compound & space group & case & theory & remark & result \\
\hline
I-atom loss on electron ionization of gaseous LaCl2I (products: LaCl2⁺ + I + 2 e⁻) & - & - & CCSD(T)//ωB97X-D3(BJ) & not checked against measurements; includes a large, rough spin-orbit shift & minimum energy thermochemically required for the reaction at 0 K 9.75 eV \\
(101) face of alpha-cristobalite SiO2 carrying 4.9 hydroxyls per square nanometre as single silanols & - & N atom (in C4H13N2Si; bonded to 2 C and Si; accepting an H bond from O) of the adsorbed product of the step O-H* + SiH(NMe2)3 → O-SiH(NMe2)2* + HNMe2, θ = 0.61 nm⁻² & r²SCAN ΔSCF on r²SCAN+rVV10 geometries & its lab check passed, but had no case like this; the product may have lower forms & N 1s XPS peak position on a binding-energy scale zeroed at the adsorbate-free surface's vacuum level and calibrated with one measured line 404.49 eV \\
hcp Ru (10-12)[1-210] symmetrical tilt grain boundary containing Cl & - & replacing Ru, 2.92 solute atoms per nm² & r²SCAN & - & nearest-neighbour Cl–Ru spacing (minimum) 2.25 angstrom; net Bader charge of the Cl solute atom -0.53 e; grain boundary expansion relative to the clean boundary, measured along the boundary normal -0.02 angstrom \\
wurtzite gallium nitride & - & Ga_{i}, lowest-energy structure taken separately for each charge & HSE & not checked against measurements & lowest principal value of the elastic dipole tensor for q = +2, EF = E_VBM (positive = expansive) 21.5 eV; P2 (principal elastic dipole components ordered P1 ≤ P2 ≤ P3, positive = expansive), q = +2, EF = E_VBM 21.5 eV; largest elastic dipole eigenvalue at charge +2, Fermi energy at the valence-band maximum (positive if the lattice expands) 24.2 eV \\
amorphous In-Ga-Zn oxide (In:Ga:Zn = 10:1:1) & - & O atom (bonded to 2 In and 1 Ga; 3.25 Å from the defect) at interstitial H (charge +1; as a hydroxyl; nearest metals In at 2.5 Å, In at 2.7 Å, Zn at 2.7 Å, In at 2.9 Å and In at 3.1 Å) & LAK on r²SCAN geometries & such values missed their lab check; a learned potential made the glass & ¹⁷O quadrupole coupling constant (C_Q) 4.33 MHz \\
B2C2Lu & P4/mbm & r2SCAN lattice parameters and atomic positions & r²SCAN+SOC & - & average carrier speed at the Fermi level 8.71 ×10⁵ m/s \\
amorphous Ga-Zn-O with Ga:Zn = 1:2 & - & Zn atom (bonded to 4 O at 1.94 to 1.99 Å), quenched sample no. 1, free of defects & r²SCAN & such values missed their lab check; a learned potential made the glass & electric quadrupole interaction constant C_Q(⁶⁷Zn) -12.3 MHz; EFG asymmetry parameter η 0.55 \\
α-Al2O3 & R-3c & Li on Al's site & HSE & - & Li–O nearest-neighbour bond length for charge +1 1.94 angstrom; off-centre displacement of the Li atom at charge +1 0.12 angstrom; Li–O nearest-neighbour bond length for charge 0 1.82 angstrom; off-centre displacement of the Li atom at charge 0 0.20 angstrom; Li–O nearest-neighbour bond length for charge -2 1.91 angstrom; off-centre displacement of the Li atom at charge -2 0.14 angstrom \\